Rh(CH2CHCH2)3 adsorbed on the Rh(211) surface by optB88-vdW//rev-vdW-DF2 (remark: the same calculation in rev-vdW-DF2 missed its lab check on binding energies; some starts fell apart, so it may be short-lived) -> harmonic Gibbs free energy of adsorption at 10 Pa and 200 °C -2.89 eV, harmonic Gibbs free energy of adsorption at 10 Pa and 300 °C -2.60 eV, harmonic Gibbs free energy of adsorption at 10 Pa and 400 °C -2.31 eV
bcc Mo(110) / about 10 Å of melt-quenched TaN / fcc Cu(111) junction, the lowest in energy of 3 small samples, listed from the bottom up, matched at 11:14 surface cells, strained by up to 1.7%, each crystal's close-packed rows turned from the last one's by 4° by r2SCAN (remark: this method missed its lab check; a learned potential made the glass) -> minimum rigid work of separation over all cuts 2.96 J/m2, work of separation with relaxation, at the weakest rigid cut 2.82 J/m2, rigid work of separation between the lower Mo and the TaN 5.21 J/m2, unrelaxed W_ad, TaN/upper Cu 3.37 J/m2
hydroxylated monoclinic ZrO2(-111), with 4.5 bridging OH per nm², band of the antisymmetric Mo-O stretch of O bonded to Mo and Zr (2 modes per cell) at the reacting site after the step O-H* + MoO2Cl2 → O-MoO2Cl* + HCl, 1.3 nm² cell by PBEsol (remark: not checked against measurements; the product may have lower forms) -> infrared intensity per cell for polarization perpendicular to the surface 37 km/mol
gaseous CFBrI2, name: bromofluorodiiodomethane by ωB97M-V//ωB97X-D3(BJ) -> proportion of I 5p character in the extra electron's orbital in the optimised anion structure 52 %, proportion of C 2s character in the extra electron's orbital in the optimised anion structure 18 %, proportion of C 2p character in the extra electron's orbital in the optimised anion structure 14 %, proportion of Br 4p character in the extra electron's orbital in the optimised anion structure 8 %, excess-electron orbital RMS radius (optimised anion) 2.4 Å
non-crystalline In–Ga–Zn oxide with [In]:[Ga]:[Zn] = 5:1:3, O atom (of a hydroxyl; neighbours In at 2.20 Å (which has 6 O), In at 2.29 Å (5 O); H at 0.982 Å; 0.98 Å from the defect) at interstitial H (charge -1; as a hydroxyl; nearest metals In at 2.5 Å, In at 2.6 Å, In at 2.6 Å, In at 2.7 Å and Zn at 3.4 Å) by r2SCAN (remark: not checked against measurements; a learned potential made the glass; it may ionize in a larger cell; metals trap two of the electrons, and in HSE06 such forms are almost never as stable as charge +1; includes a lasting rearrangement of the glass; without the cell's charged background, about 0.2 eV higher per unit of positive charge; with the core hole its sign may differ) -> O 1s binding energy shift in the initial-state approximation, relative to the O mean in the pristine film 0.44 eV, O 1s BE shift (initial state only, same atom, defective minus pristine) 1.17 eV
splitting of chemisorbed or physisorbed CH2CH into CH2* + CH* on aluminum-terminated θ-CuAl2(001) by harmonic transition-state theory on r2SCAN+rVV10//rev-vdW-DF2 (remark: the same calculation in rev-vdW-DF2 missed its lab check on barriers) -> log10 of the forward rate constant in s⁻¹ at 200 °C -4.0, log10 of the forward rate constant in s⁻¹ at 300 °C -0.9, log10 of the forward rate constant in s⁻¹ at 400 °C 1.3, log10 of the reverse rate constant in s⁻¹ at 300 °C, per site at unit coverages -6.2
CaCu5-type YCu5 by r2SCAN + Boltzmann transport (remark: this method missed its lab check) -> electron mean free path in the a direction at 295 K, as the ρλ product over the electron-phonon resistivity 11.3 nm, λ_c at 295 K, electron mean free path from (ρλ)_c/ρ_ph,c 11.2 nm, electron mean free path along [100], weighted by contribution to the current, at 295 K 11.9 nm, current-weighted average electronic mean free path in the c direction at 295 K 11.8 nm
reaction HMe-amd* → Me-amd* + H* on Si-terminated NiSi2(111), HMe-amd: N,N'-dimethylacetamidine, Me-amd: N,N'-dimethylacetamidinate by harmonic transition-state theory on r2SCAN+rVV10//rev-vdW-DF2 (remark: the same calculation in rev-vdW-DF2 missed its lab check on barriers) -> log10 of the forward rate constant in s⁻¹ at 200 °C 6.2, log10 of the forward rate constant in s⁻¹ at 300 °C 7.3, log10 of the forward rate constant in s⁻¹ at 400 °C 8.2, log10 of the reverse rate constant in s⁻¹ at 300 °C, per site at unit coverages 3.4, log10 of the reactive uptake coefficient per gas-surface collision at T = 300 °C 0.0
amorphous Al2O3 with 7.2 OH per nm², reaction AlMe3 → AlMe2* + Me* (AlMe3 = trimethylaluminium) at a full inhibitor layer of (dimethylamino)trimethylsilane (bound by SiMe3(NMe2) + H* → SiC3H9* + C2H7N; 2.7 per nm²), less one molecule per cell,, 1.11 nm² cell by rev-vdW-DF2//r2SCAN+rVV10 (remark: not checked against measurements; one patch of a glass that a learned potential made; the slab has a lower form) -> energy change of reaction from isolated reactants to adsorbed products 0.18 eV
clean Ru(0001) surface, surface Ru atom (bonded to 9 Ru, and to C of the adsorbate; level with the adsorbate-free surface's top heavy atom; one of 3 alike) beside the adsorbed product of the step GaMe3 → GaMe2* + Me*, coverage 0.99 × 10¹⁴ cm⁻² by PBEsol ΔSCF on r2SCAN+rVV10 geometries (remark: its lab check passed, but had no case like this; the product may have lower forms) -> binding energy E_b of the ruthenium 3d5/2 level with respect to the Fermi energy after calibration to one experimental line 279.81 eV, ΔE_B(Ru 3d5/2) relative to the substrate line -0.18 eV
indium phosphide, point defect Hf_In, defects of charge +1 at 1 × 10²⁰ cm⁻³, no scattering by free electrons or holes by r2SCAN + T-matrix and Boltzmann transport (remark: this method missed its lab check on dopants that give free carriers; the defect's scattering is probably a little low) -> phonon thermal conductivity at 300 K with defect-induced force-constant changes but no mass difference 34.5 W/(m K)
non-crystalline In–Ga–Zn oxide with [In]:[Ga]:[Zn] = 1:3:2, O atom (bonded to 1 In, 1 Ga and 1 Zn at 1.85 to 2.08 Å) (the lower in coupling of 2 such), melt-quench model no. 4, without defects by r2SCAN (remark: such values missed their lab check; a learned potential made the glass) -> ¹⁷O quadrupole coupling C_Q (eQV_zz/h) 4.12 MHz, η_Q 0.22
Ge(100)-(2×1):H,OH with one of each on every dimer and all OH along the same edge of the row, surface Ge atom (bonded to H and 3 Ge; 1.6 Å below the surface's top heavy atom; one of 4 alike) by r2SCAN+rVV10 -> d_Ge-H 1.54 Å, d_min(Ge–Ge) 2.44 Å, longest Ge-Ge bond distance 2.51 Å
the gas-phase reaction SiMe3(NEtMe) → SiMe3(NHMe) + C2H4 by PBE0-D3(BJ) (remark: not checked against measurements) -> single-step enthalpy barrier at 298 K 269.0 kJ mol⁻¹, single-step entropy of the transition state relative to the reactants at 298 K and 1 bar -4 J/(mol K)
vacuum-separated HfO2 (001) slab containing 6 cation planes and constructed from the non-centrosymmetric orthorhombic structure (space group Pca2_1), polar axis c, 1×2 cell, with 2 × (OH⁻ added on the positive face and H⁺ added on the negative face), doped with 1 Y for Hf and 1 interstitial H per 52 Å² cell, dopants in the outermost cation layer at the polarization's negative face by PBEsol on r2SCAN+rVV10 geometries (remark: not checked against measurements; sensitive to the arrangement of H) -> vacuum-level step change ΔΔE_vac (doped minus undoped, positive minus negative side of the polarisation) 0.16 eV
BI3 adsorbed on the Cu(111) surface by RPBE//rev-vdW-DF2 (remark: the same calculation in rev-vdW-DF2 missed its lab check; some starts fell apart, so it may be short-lived) -> adsorption energy E_ads (negative = bound) -0.33 eV, formation energy w.r.t. HI(g) + BH3(g) + H2(g) -1.79 eV
zinc oxide, point defect F_i by r2SCAN -> d_NN(F–Zn) at q = 0 1.95 Å
non-crystalline In–Ga–Zn oxide with [In]:[Ga]:[Zn] = 2:2:1, In atom (neighbours O at 2.07, 2.11, 2.11, 2.22 and 2.22 Å; nearest metal Ga at 3.27 Å; 2.59 Å from the defect) at interstitial H (charge +1; as a hydroxyl; nearest metals In at 2.6 Å, In at 2.8 Å, In at 2.9 Å, In at 3.0 Å and Ga at 3.1 Å) by HSE06 on r2SCAN geometries (remark: such values missed their lab check, which had only other elements; a learned potential made the glass; the sign means little, as η is near 1) -> ¹¹⁵In quadrupole coupling C_Q (eQV_zz/h) 195 MHz, η_Q 1
amorphous HfO2 with 6.7 OH per nm², reaction Ru(tmm)(CO)3 → Ru(tmm)(CO)2* + CO (Ru(tmm)(CO)3 = tricarbonyl(trimethylenemethane)ruthenium), 1.19 nm² cell by rev-vdW-DF2//r2SCAN+rVV10 (remark: r2SCAN+rVV10 missed its lab check on barriers; one patch of a glass that a learned potential made) -> ΔE‡ (from the adsorbed state) 1.58 eV, saddle-point energy relative to the isolated reactants 0.89 eV
ionizing electron collision that splits a free InH molecule to give H + In⁺ + 2e by B2GP-PLYP-D3(BJ)//ωB97X-D3(BJ) (remark: not checked against measurements) -> E_th (thermochemical, 0 K) 8.10 eV
a-In-Zn-O (cation ratio In:Zn = 1:5), Zn atom (bonded to 4 O; 2.71 Å from the defect) at interstitial H (charge -1; as a hydroxyl; nearest metals Zn at 2.4 Å, Zn at 2.5 Å, In at 2.6 Å, Zn at 2.7 Å and In at 2.9 Å) by r2SCAN (remark: not checked against measurements; a learned potential made the glass; it may ionize in a larger cell; metals trap two of the electrons, and in HSE06 such forms are almost never as stable as charge +1; without the cell's charged background, about 0.2 eV higher per unit of positive charge; with the core hole its sign may differ) -> Zn 1s binding energy shift in the initial-state approximation, relative to the Zn mean in the pristine film -0.19 eV, Zn 1s BE shift (initial state only, same atom, defective minus pristine) -0.01 eV
bilayer of a-SiO2 on top of a-InGaZnO4, O atom (bonded to 3 Si at 1.76 to 1.81 Å; 4.7 Å from the defect's centre; 5.7 Å into the amorphous SiO2 from the interface) at an O vacancy (charge +2; 3.0 Å into the amorphous SiO2 from the interface) in a stack by PBEsol ΔSCF on HSE06 geometries (remark: atoms' shifts narrowly missed their lab check; one small model of the interface; includes a wider rearrangement of the stack; atoms move off their sites; includes this model's interface dipole; not converged with the cell's size) -> ΔE_B(O 1s) referenced to the average line position inside the a-InGaZnO4 layer without the defect 4.34 eV, initial-state contribution to the O 1s core-level shift relative to the mean line position inside defect-free amorphous InGaZnO4 2.89 eV
gas-phase reaction SbH2(OiPr) → SbH + iPrOH by CCSD(T)//PBE0-D3(BJ) (remark: not checked against measurements) -> heat of reaction at 298 K (ΔH, negative if exothermic) 91.5 kJ mol⁻¹
the reaction CHCHCHCHCHCH* → CHCHCHCHCHC* + H* on Co(0001) by harmonic transition-state theory on r2SCAN+rVV10//rev-vdW-DF2 (remark: the same calculation in rev-vdW-DF2 missed its lab check on barriers; its magnetic state may differ from rev-vdW-DF2's) -> log10 of the forward rate constant in s⁻¹ at 200 °C 7.0, log10 of the forward rate constant in s⁻¹ at 300 °C 8.2, log10 of the forward rate constant in s⁻¹ at 400 °C 8.9, log10 of the reverse rate constant in s⁻¹ at 300 °C, per site at unit coverages 8.3